Compound  Symmetry  Method  Remark  Zone-center LO phonon frequency [1/cm]
rutile magnesium difluoride  No. 136  revPBE+D3  the highest of several in any direction  599